First-principles data

ordered GeSe0.75S0.25 [#2], Bi dopant on a S site, alloy with ordered site occupancies; r2SCAN+rVV10; r_min(Bi–Ge), charge state q = +1: 2.77 Å; bismuth displacement from the lattice site in the +1 charge state: 0.42 Å; r_min(Bi–Ge), charge state q = 0: 2.77 Å; bismuth displacement from the lattice site in the 0 charge state: 0.17 Å; r_min(Bi–Ge), charge state q = -1: 2.75 Å; bismuth displacement from the lattice site in the -1 charge state: 0.25 Å